Calculated properties

Within DFT-r2SCAN, Pt2V3Ti3 [R32] is found to have an electric field gradient Vzz at Ti of 3.19 ×10²¹ V/m², a η of the EFG at Ti of 0.07, a magnitude of CQ(Ti) of 19.0 MHz, a highest NQR transition frequency for Ti of 4.08 MHz, an electric field gradient Vzz at V of 2.45 ×10²¹ V/m² and a η of the EFG at V of 0.05.
Within r²SCAN shifted to the HSE06 gap, GeIrTe [P21] is found to have a long-wavelength refractive index of 4.29, an optical permittivity ε_opt of 18.4, a refractive index at a wavelength of 589 nm of 5.00, a long-wavelength birefringence of 0.096, a birefringence (λ = 589 nm) of 0.218 and an E_onset (direct absorption, α = 1/μm) of 1.33 eV.
Within r²SCAN+rVV10, C17H15CdNO6 [C2/c] is found to have a mean Bader charge on nitrogen atoms of -1.34 e, a mean Bader charge on hydrogen atoms of 0.08 e, a mean Bader charge on cadmium atoms of 1.35 e, a mean Bader charge on carbon atoms of 0.36 e and a mean Bader charge on oxygen atoms of -1.21 e.
Within DFT-r2SCAN, ω-Fe [P6/mmm] is found to have a net spin moment of 2.81 μB per atom. Experiment gives Fe (bcc, Im-3m) a saturation moment per atom of 2.2 μB (0 K).
ZrP2O6F2 [P-3m1] was studied in r²SCAN+rVV10, where its volume per atom equals 13.4 A^3/atom.
Within DFT-r2SCAN, ScAuCaS3 [Cmcm] is found to have an electronic band gap at the r2SCAN level without SOC of 1.76 eV.
ReTe2 [P-1] was studied in r²SCAN+rVV10, where its G equals 30.2 GPa, its elastic modulus equals 73.7 GPa, its Poisson's ratio equals 0.22, its crystal density equals 9.47 g/cm3, its bulk modulus equals 31.0 GPa and its AU equals 5.6. When ReTe2 (orthorhombic, Pbca) is measured, the density is 9.712 g/cm³ (calculated from lattice constants).
Within DFT-r2SCAN, Co3Ta2Ge [P63/mmc] is found to have a largest on-site spin moment (sphere-integrated) of 1.05 μ_B and a total energy of the lowest non-AM ordering minus that of the lowest AM ordering of -6.3 meV per magnetic atom.